crystal  space group  case  theory  remark  result
Zn8Se7S  F-43m  carriers: both  HSE  -  smallest principal electron effective mass (HSE06) 0.15 m₀; HSE06 electron effective mass along the heaviest direction 0.15 m₀; assured m*_DOS,e (HSE06) 0.15 m₀; n-type Fermi surface complexity factor Nv*K* from HSE06 1; assured electron complexity factor (HSE06) 1; minimum vertical separation between the two lowest conduction bands near the CBM (HSE06) 1.15 eV
FeSi2O6  C2/c  carriers: electrons  HSE  without spin-orbit coupling  smallest principal electron effective mass (HSE06) 18.24 m₀; assured m*_DOS,e (HSE06) 12.87 m₀; n-type Fermi surface complexity factor Nv*K* from HSE06 0.8; assured electron complexity factor (HSE06) 0.8; minimum vertical separation between the two lowest conduction bands near the CBM (HSE06) 0.00 eV; smallest vertical energy difference, up to 5 eV, between the electron band and the next band near the conduction band edge in HSE06 0.00 eV